According to DFT (r2SCAN), the (01-12) surface of Ho2W3O12 (R-3c) has a surface energy σ of 0.4 J m⁻².

According to r²SCAN+rVV10, the (001) surface of ZrTaS (P4/nmm) has a surface energy σ of 0.4 J m⁻².

According to r²SCAN+rVV10, the (101) surface of LiAl5Sb4Te2 (C2) has a surface energy σ of 0.6 J m⁻².

According to DFT (PBEsol), the (21-30) surface of KLaO(CO3) (P-6m2) has a surface energy σ of 0.5 J m⁻².

At the DFT (r2SCAN) level, triclinic Cu2V6O15(011) surface (No. 2) shows a surface energy σ of 0.4 J m⁻².

At the DFT (r2SCAN) level, orthorhombic WMoPt4(031) surface (No. 47) shows a surface energy σ of 2.5 J m⁻².

According to DFT (r2SCAN), the (10-10) surface of WTc3 (P63/mmc) has a surface energy σ of 2.5 J m⁻².

According to DFT (r2SCAN), tetragonal TlGa2AlAs4(110) surface (No. 82) has a surface energy σ of 0.6 J m⁻².